First-principles data

Formula  System  Method  Closest intermolecular C···C contact [Å]  Smallest intermolecular Os–Cl separation [Å]
Os3(CO)10ClH(s)  molecular crystal, space group P-1, 2 formula units per primitive cell  rev-vdW-DF2  3.45  4.15